{"formula": "cubic calcium lanthanum gold germanide CaLaAuGe", "sg": "F-43m, #216", "xc": "r2SCAN meta-GGA", "shortest Ca–Au bond length [angstrom]": 3.21, "shortest Ca–Ge bond length [angstrom]": 3.21, "shortest La–Au bond length [angstrom]": 3.21}
{"formula": "PdPS4", "sg": "P-1", "xc": "r2SCAN+rVV10", "shortest P–S bond length [angstrom]": 2.02, "shortest Pd–S bond length [angstrom]": 2.30}